Calculated properties

Ru(Me-amd)(CO)2 adsorbed on Ru(10-15) precovered with 17.7 Si per nm² (1.69 nm² cell, Me-amd: N,N'-dimethylacetamidinate) was studied in RPBE//rev-vdW-DF2 (remark: the same calculation in rev-vdW-DF2 missed its lab check on clean surfaces; the surface itself rearranges; the layer rearranges into a lower form than its reference; the layer is metastable), where its formation energy relative to Ru(s), CH4(g), NH3(g), H2O(g) and H2(g) equals 7.82 eV and its adsorption energy penalty vs. the clean surface (positive = weaker binding) equals 0.56 eV.

An O atom (bonded to 2 Ga and 1 Zn at 1.84 to 2.03 Å) in non-crystalline Ga-Zn oxide of metal composition Ga:Zn = 1:1 (defect-free, melt-quenched sample 8) was studied in r²SCAN with semicore states (remark: such values missed their lab check; a learned potential made the glass), where its oxygen-17 quadrupolar coupling C_Q equals 5.47 MHz.